## BaSr₇Cu₃Co₅O₂₄ in Cm, no. 8
r²SCAN+U results
volume: 11.4 Å³/atom

## LaNi₉Si₂ in I4₁/amd, no. 141
r2SCAN meta-GGA results
nearest neighbours (Ni–Si): 2.32 Å
nearest neighbours (La–Ni): 3.04 Å

## Sr₃In₂Al₂ in C2/m, no. 12
r2SCAN meta-GGA results
unscreened plasma energy of free electrons: 2.81 eV
least unscreened plasma energy over polarisations: 1.42 eV
lowest plasmon: 10.47 eV
plasmonic quality −ε1/ε2 at 633 nm: 0.12
sunlight absorbed by an opaque piece: 46 %
daylight through a 10 nm film: 31 %

## CaNpVO₆ in C2/c, no. 15
r2SCAN meta-GGA results
magnetic moment: 0.00 μB/atom

## TiNi₁₄Si in P4/mmm, no. 123
r2SCAN meta-GGA results
magnetic moment: 0.42 μB/atom

## Ag8Zn3Ga2 in C2/m
r2SCAN meta-GGA results
formation energy: 0.04 eV/atom

## Nb₈O₃(PO₄)(P₂O₇)₇ in P1, no. 1
r2SCAN meta-GGA results
electron mass (at 3° from a): 3.1 m_e
electron mass (at 12° from the normal to the ac plane): 9.4 m_e
electron mass (at 7° from the normal to the ab plane): 24 m_e

## CaPbBr₄ in C2/m, no. 12
r²SCAN+rVV10 results
hole mass (at 10° from the normal to the ab plane): 0.61 m_e
hole mass (along b): 1.1 m_e
hole mass (at 10° from a): 1.7 m_e